- Mg3In2Ge3N8 in P-4: SCAN theoretical width of the largest electronic gap close to E_F 1.769 eV, theoretical gap between the highest occupied and lowest unoccupied levels 1.769 eV
- CdI₂, neutral V_Cd in a sheet, 36-site supercell: HSE06 electron affinity χ 6.81 eV